ordered In₀.₅Ga₀.₅P₀.₅Sb₀.₅ (space group P3m1), biaxial ε∥ = -2%, (0001) plane; r²SCAN; lowest optical phonon at the zone centre (negative if imaginary): 33.46 cm⁻¹
VWRhPt (space group Pmmm); GGA-PBEsol; bulk modulus: 298 GPa